At the transition-state theory on rev-vdW-DF2//r2SCAN+rVV10 level, the reaction O-H* + Ru(EtCp)(dmpd) → O-Ru(EtCp)* + Hdmpd (Ru(EtCp)(dmpd) = (2,4-dimethylpentadienyl)(ethylcyclopentadienyl)ruthenium) at a full inhibitor layer of (dimethylamino)trimethylsilane (bound by SiMe3(NMe2) + H* → SiC3H9* + C2H7N; 0.7 per nm²) on methylated amorphous SiO2 with 2.8 Si-CH3/nm² and 1.4 OH/nm² (model of SiOCH) (1.45 nm² periodic slab, gas held at 10 Pa) (remark: not checked against measurements; from a constrained structure, not a true saddle; one patch of a glass that a learned potential made; the slab may have a lower form; the top may be a constrained point on the way into the layer; with estimated vibrations) shows an Arrhenius activation energy referenced to the adsorbed state at 250 °C of 1.75 eV, a common logarithm of the forward reaction rate coefficient (per second, from the adsorbed state) at 250 °C of -3.1, a log10 of the reverse rate constant in s⁻¹ at 250 °C of 4.9 and a log10 of the reactive uptake coefficient at 250 °C of -17.3.

At the transition-state theory on optB88-vdW//r2SCAN+rVV10 level, the reaction N-H* + MoO2Cl2 → N-MoO2Cl* + HCl at a full inhibitor layer of butylamine (bound by BuNH2 → C4H11N*; 1.7 per nm²), less one molecule per cell, on a-Si3N4 with 4.3 NH2/nm² and 4.3 NH/nm² (1.16 nm² periodic slab, gas held at 10 Pa) (remark: not checked against measurements; from a constrained structure, not a true saddle; its edge-sharing tetrahedra may be unusually reactive; one patch of a glass that a learned potential made; the products lie above the transition state; the slab has a lower form; with estimated vibrations) shows an Arrhenius activation energy referenced to the adsorbed state at 400 °C of 0.57 eV, a common logarithm of the forward reaction rate coefficient (per second, from the adsorbed state) at 400 °C of 9.0 and a log10 of the reactive uptake coefficient at 400 °C of 0.0.

According to transition-state theory on rev-vdW-DF2//r2SCAN+rVV10, the reaction RuO4 → RuO3* + O* at a full inhibitor layer of butylphosphonic acid (bound by BuPO3H2 → PC4H10O3* + ½ H2; 5.7 per nm²), less one molecule per cell, on bare Ru(0001) surface (1.57 nm² periodic slab, gas held at 10 Pa) (remark: not checked against measurements; from a constrained structure, not a true saddle; other bonds change too; the adsorbed precursor is ionized, so this holds only at about one per cell; the rate leaves out the wait in a deeper state, so may be far too fast; the reference layer relaxed to a lower form; the top may be a constrained point on the way into the layer; with estimated vibrations) has an Arrhenius activation energy referenced to the adsorbed state at 250 °C of 0.18 eV and a common logarithm of the forward reaction rate coefficient (per second, from the adsorbed state) at 250 °C of 9.9.